Calculated properties

Ta2O5 glass, reaction Ta-O + HF → Ta-F + H-O of one molecule with one Ta-O bond, one typical scissile bond of 1.84 Å in the bare host, first coordination shell of the Ta to be attacked: 6 O, of the leaving O: 2 Ta subtending 145° | r2SCAN+rVV10 (remark: a learned potential made the glass) | q_Bader(attacked Ta): 2.94 e | atoms-in-molecules (AIM) net charge of the leaving oxygen: -1.14 e